First-principles data

Crystal & Space group & Case & Functional & Remark & Result \\
\hline
Ag2CuAl2 & R3m & neutral Cu vacancy, 35-atom cell & r²SCAN+SOC & - & density of states within about 0.4 eV of the Fermi level 0.296 states/eV per atom \\
HgZn4S4Se & Imm2 & - & GGA-PBEsol & - & mean electron effective mass 0.12 m_e \\
Ta4W3 & Cm & (010) surface, 4.8 Å film & GGA-PBEsol & - & density of states within about 0.2 eV of the Fermi level 1.074 states/eV per atom \\
Al$_{5}$LiO$_{8}$ & P4$_{3}$32 & neutral oxygen vacancy (V$_\text{O}$) (next to 3 Al and 1 Li), 56-atom host supercell, chemical potentials taken from the elemental phases & MACE-MPA-0 (machine-learned potential) & - & formation energy 7.61 eV \\
GaPt$_{2}$Mg$_{4}$Si (11-20) surface & P-6m2 & film thickness 6.5 Å & HSE & - & calculated band gap 0.00 eV \\
HgZnS2 & R3m & neutral Zn-on-Hg antisite, 28-atom cell, from the pure elements & r²SCAN & - & formation energy -1.69 eV \\
ReMo$_{2}$SSe$_{5}$ & Cm & two-dimensional crystal, 2 monolayers & HISS & - & density of states within about 0.2 eV of the Fermi level 0.426 states/eV per atom \\
SnRbCl$_{3}$ & R-3 & thallium at the tin position (Tl$_\text{Sn}$), 25% Tl doping & HSE & - & calculated widest gap near the Fermi level 2.195 eV; calculated gap between filled and empty levels 0.934 eV; net spin moment of the cell 1 μB; largest spin moment on one atom 0.358 μB \\
Ni$_{4}$TiMg$_{3}$ & P4/mmm & - & r²SCAN-L & - & density of states within about 0.4 eV of the Fermi level 0.616 states/eV per atom \\
monoclinic As$_{2}$Te$_{3}$ & - & zirconium at the tellurium position (Zr$_\text{Te}$) (site 1 of 3), substituted fraction x = 1/18 & PET-OMat-S (machine-learned potential) & doubtful: it includes the strain energy of another functional's geometry & substitution energy 0.20 eV \\
Sr3CaIr2Au2In8 & Cm & - & HSE & - & volume 24.6 Å³/atom \\
AlLuHF$_{5}$ & I4mm & - & r²SCAN & - & formation energy -3.46 eV/atom \\
BaSbGaS$_{4}$ & P2$_{1}$/m & cadmium at the gallium position (Cd$_\text{Ga}$), substituted fraction x = 1/4 & PBEsol+D3(BJ) & doubtful: it includes the strain energy of another functional's geometry & substitution energy 1.98 eV \\
Pd$_{3}$Pt (11-20) surface & P-6m2 & film thickness 8.2 Å & HSE & doubtful & density of states within about 0.2 eV of the Fermi level 1.240 states/eV per atom \\
Cu$_{8}$As (100) surface & I4/mmm & film thickness 7.7 Å & r²SCAN & - & work function 4.38 eV \\
Zn$_{2}$Rh$_{2}$Mg & P4/mbm & - & r²SCAN & - & lattice constant a 6.896 Å; lattice constant c 3.058 Å; density 8.243 g/cm³; mean distance to the nearest neighbour 2.544 Å; shortest distance between two atoms 2.503 Å \\